DFT results

formula & symmetry & theory & remark & result \\
\hline
Ti2Co3Cu & R-3m, no. 166 & r²SCAN & doubtful & second-order elastic constant C13 86.71 GPa; second-order elastic constant C33 250.2 GPa; second-order elastic constant C44 34.74 GPa; maximum spin magnetic moment on a single atom 1.604 μB; νH 0.328; polycrystalline longitudinal sound velocity 5.834 km s⁻¹ \\
Gd4BiSbO4 & P4/mmm, no. 123 & r²SCAN & - & second-order elastic constant C13 36.58 GPa; second-order elastic constant C33 115.8 GPa; second-order elastic constant C44 23.76 GPa; maximum spin magnetic moment on a single atom 6.915 μB; νH 0.296; polycrystalline longitudinal sound velocity 3.809 km s⁻¹ \\
anti-CdI2-type Ta2C & - & GGA-PBEsol & - & second-order elastic constant C13 150.6 GPa; second-order elastic constant C33 521.4 GPa; second-order elastic constant C44 135.2 GPa; νH 0.270; polycrystalline longitudinal sound velocity 5.559 km s⁻¹; polycrystalline shear wave velocity 3.122 km s⁻¹ \\
SrCaNI & R-3m & BEEF-vdW & - & second-order elastic constant C13 18.81 GPa; second-order elastic constant C33 83.23 GPa; second-order elastic constant C44 22.65 GPa; νH 0.252; polycrystalline longitudinal sound velocity 4.257 km s⁻¹; polycrystalline shear wave velocity 2.451 km s⁻¹ \\